crystal; space group; case; method; result
beta-NaSn; -; -; Boltzmann equation in r2SCAN; "share of the lattice thermal conductivity that is tunnelling between modes at 300 K by the Boltzmann equation in r2SCAN 46.08 %; ratio of the best direction's lattice thermal conductivity to the worst's at 300 K by the Boltzmann equation in r2SCAN 1.25; lattice thermal conductivity in its worst direction at 300 K by the Boltzmann equation in r2SCAN 0.35 W/(m K); mean width of the phonons, as a share of their frequency, at 300 K by the Boltzmann equation in r2SCAN 7.17 %; mean lattice thermal conductivity at 300 K by the Boltzmann equation in r2SCAN 0.40 W/(m K)"
HgZnSeS; No. 160; temperature: 300; HSE06; lattice thermal conductivity along c at 300 K by the Boltzmann equation in HSE06 1.34 W/(m K)